Calculated properties

| compound | space group | theory | D(E) averaged from about 0.2 eV below to about 0.2 eV above EF [states/eV per atom] | degree of spin polarisation around EF [%] | largest local magnetic moment (spin contribution) [μB] |
|---|---|---|---|---|---|
| Ba2IrLaO6 | R-3 | rSCAN | 0.334 | -100 | 1.202 |